DFT results

compound & symmetry & method & enthalpy of formation [eV/atom] \\
\hline
Ba24BiSc23O60 & Pm & r²SCAN & -3.36 \\
Ta₃Bi₈Y₄PO₂₈ & P2/m, monoclinic & r2SCANh & -2.35 \\
CdRh2O4 & Pnma & r²SCAN & -1.01 \\
Zn₈Mg₂₄Te₃₁S & R3m, rhombohedral & HSEsol & -0.91 \\
Ga₃CdSr & I4̄m2, tetragonal & r²SCAN & -0.43 \\
Ta₄Mn₂Zn₃O₁₆ & P1, triclinic & r²SCAN & -2.51 \\
Mg2Ir5ZnB2 & P4/mbm & r²SCAN & -0.51 \\
Hf3Ni3Sb4 & I-43d & PBEsol & -0.63 \\